Simulation summary

| Compound | Space group | Case | Method | Result |
|---|---|---|---|---|
| ordered Bi2Se0.5Te2.5 | - | free-standing 2D crystal, uniaxial strain εyy = +1.2%, y in-plane and ⊥ shortest lattice vector | PET-OMAD-S+D3(BJ) (machine-learned potential) | energy relative to the unstrained cell 0.622 meV/atom; uniaxial stress, positive in tension 0.531 N/m |
| cubic BaTiO3 | Pm-3m | +1.6% biaxial strain in the (001) plane, other dimensions held | rigid-ion Morse (force field) | energy relative to the unstrained cell 6.924 meV/atom; mean in-plane stress, positive in tension 5.181 GPa |
| LiBiO2 | P4mm | (100) biaxial strain, ε∥ = +4.5%, ε⊥ = 0 | r2SCAN+D4 | energy relative to the unstrained cell 13.91 meV/atom; mean in-plane stress, positive in tension 3.465 GPa |
| MoGeSi | I4mm | uniaxially strained by +1.5% along [110] | PBE | energy relative to the unstrained cell 3.541 meV/atom; uniaxial stress, positive in tension 5.324 GPa |
| InGaAl2P4 | R3m | -2% biaxial strain in the (0001) plane | PET-OMAD-S (machine-learned potential) | energy relative to the unstrained cell 8.943 meV/atom; mean in-plane stress, positive in tension -3.424 GPa |
| Hf2Ta3C5 | R-3m | uniaxially strained by +1% along [1-100] | PET-OMat-S (machine-learned potential) | energy relative to the unstrained cell 1.537 meV/atom; uniaxial stress, positive in tension 4.217 GPa |
| ordered W0.25Mo0.75Se0.5Te1.5 | P3m1 | uniaxially strained by -3% along [1-100] | rev-vdW-DF2 | energy relative to the unstrained cell 9.572 meV/atom; uniaxial stress, positive in tension -4.259 GPa |
| Ni3GeSi2 | P21/m | +2% biaxial strain in the (001) plane | PET-OMat-S (machine-learned potential) | energy relative to the unstrained cell 7.058 meV/atom; mean in-plane stress, positive in tension 4.403 GPa |